First-principles data

LAK on r2SCAN geometries predicts that a Ga atom (bonded to 4 O; 3.38 Å from the defect) at an O vacancy holding two H (charge +2; as one H on metal and a hydroxyl; the missing O was bonded to 2 In and 1 Zn; nearest metals In at 2.0 Å, In at 2.3 Å, Zn at 2.7 Å, Ga at 3.4 Å and Ga at 3.6 Å) in am-InGaZnO4 (remark: such values missed their lab check; a learned potential made the glass; the structure isn't a minimum in HSE06; the sign means little, as η is near 1) has a ⁷¹Ga quadrupole coupling C_Q (eQV_zz/h) of 13.5 MHz.